Computed values

compound  system  theory  shortest C–Ir bond length between adsorbate and surface [Å]  C–H bond length in the adsorbate [Å]
CH3 adsorbed on Ir(111) precovered with 5.8 I per nm²  1.03 nm² cell  rev-vdW-DF2  2.12  1.10